Simulation summary

## W2Si(100) surface (Fddd, orthorhombic)
r2SCAN+rVV10 results
work function: 4.6 eV

## HfSn2 (P6222), (11-21) surface
r²SCAN results
work function: 4.2 eV

## Zr3ON (R-3), (10-14) surface
r²SCAN results
work function: 2.9 eV

## Nd2SnTe (I41/amd), (101) surface
r²SCAN results
work function: 3.5 eV

## Ni (Fm-3m), (100) surface
r²SCAN results
work function: 5.0 eV
experimental value: work function = 5.3 eV ((100) face, clean metal, UV photoelectron spectroscopy)

## LaAu2Al3 (P6/mmm), (20-21) surface
r²SCAN results
work function: 3.9 eV

## Fe6CoGe(112) surface (P4/mmm, tetragonal)
r²SCAN results
work function: 4.7 eV

## RuRh8 (I4/mmm), (211) surface
r²SCAN results
work function: 4.7 eV

## Hf2ZnN(10-10) surface (P6_3/mmc, hexagonal)
r2SCAN+rVV10 results
work function: 3.6 eV

## HfTa2(10-12) surface (P6_3/mmc, hexagonal)
r²SCAN results
work function: 3.7 eV

## HfAl(110) surface (P4/mmm, tetragonal)
r²SCAN results
work function: 3.8 eV

## Fe13Si2(1-21) surface (P-1, triclinic)
r²SCAN results
work function: 4.8 eV

## Ti6O(11-22) surface (P-31c, trigonal)
r²SCAN results
work function: 3.9 eV

## hexagonal FeGe (P6/mmm), (20-21) surface
r²SCAN results
work function: 4.5 eV

## Ti2NbBi(201) surface (P4_2/mmc, tetragonal)
r²SCAN results
work function: 3.8 eV

## BaIn2Al2(112) surface (I4/mmm, tetragonal)
r²SCAN results
work function: 3.7 eV